Task: estimate the DFT-HSE06 result for GeSi8C [R3m].
Answer: min. optical phonon freq. at Γ (imag. as negative) 75.00 cm⁻¹